silyl-transfer reaction MoOCl₃ + SiHCl₃ → MoO(SiCl₃)Cl₂ + HCl in the gas phase / transition-state theory with Eckart tunneling on PBE0-D3(BJ)//ωB97X-D3(BJ) (remark: not checked against measurements) / common logarithm of the high-pressure limiting rate coefficient in cm³ molecule⁻¹ s⁻¹ at 100 °C: -29.8 / common logarithm of the high-pressure limiting rate coefficient in cm³ molecule⁻¹ s⁻¹ at 200 °C: -26.7 / common logarithm of the high-pressure limiting rate coefficient in cm³ molecule⁻¹ s⁻¹ at 300 °C: -24.7 / common logarithm of the high-pressure limiting rate coefficient in cm³ molecule⁻¹ s⁻¹ at 400 °C: -23.2
gas-phase reaction of Rh(CH₂CHCH₂)(CO)₂ with CH₃CH₂I giving the oxidative-addition product Rh(CH₂CHCH₂)(C₂H₅)I(CO)₂ / transition-state theory with Eckart tunneling on r²SCAN-D4//ωB97X-D3(BJ) (remark: the same calculation in ωB97M-V missed its lab check on rates; may be far slower at low pressure; backside and radical paths weren't searched) / common logarithm of the high-pressure limiting rate coefficient in cm³ molecule⁻¹ s⁻¹ at 100 °C: -32.6 / common logarithm of the high-pressure limiting rate coefficient in cm³ molecule⁻¹ s⁻¹ at 200 °C: -29.0 / common logarithm of the high-pressure limiting rate coefficient in cm³ molecule⁻¹ s⁻¹ at 300 °C: -26.5 / common logarithm of the high-pressure limiting rate coefficient in cm³ molecule⁻¹ s⁻¹ at 400 °C: -24.8
gas-phase reaction of Pt(CH₃)₂(CO) with NH₃ giving the oxidative-addition product PtH(CH₃)₂(NH₂)(CO) / transition-state theory with Eckart tunneling on PBE0-D3(BJ)//ωB97X-D3(BJ) (remark: the same calculation in ωB97M-V missed its lab check on rates; may be far slower at low pressure) / common logarithm of the high-pressure limiting rate coefficient in cm³ molecule⁻¹ s⁻¹ at 100 °C: -27.4 / common logarithm of the high-pressure limiting rate coefficient in cm³ molecule⁻¹ s⁻¹ at 200 °C: -24.5 / common logarithm of the high-pressure limiting rate coefficient in cm³ molecule⁻¹ s⁻¹ at 300 °C: -22.5 / common logarithm of the high-pressure limiting rate coefficient in cm³ molecule⁻¹ s⁻¹ at 400 °C: -21.1
protonolysis reaction MoF₆(g) + HI(g) → MoF₅I(g) + HF(g) / transition-state theory with Eckart tunneling on CCSD(T)//ωB97X-D3(BJ) (remark: the same calculation in ωB97M-V missed its lab check on rates; its basis overbinds saddles with such heavy atoms, so the barrier is probably too low) / common logarithm of the high-pressure limiting rate coefficient in cm³ molecule⁻¹ s⁻¹ at 100 °C: -27.9 / common logarithm of the high-pressure limiting rate coefficient in cm³ molecule⁻¹ s⁻¹ at 200 °C: -24.7 / common logarithm of the high-pressure limiting rate coefficient in cm³ molecule⁻¹ s⁻¹ at 300 °C: -22.5 / common logarithm of the high-pressure limiting rate coefficient in cm³ molecule⁻¹ s⁻¹ at 400 °C: -21.0